crystal & symmetry & theory & near-Fermi-level density of states (DOS, window half-width ≈ 0.2 eV) [states/eV per atom] & mean carrier speed at the Fermi energy [10⁵ m/s] \\
\hline
PtTa & #51 & vdW-DF2 & 0.989 & 3.473 \\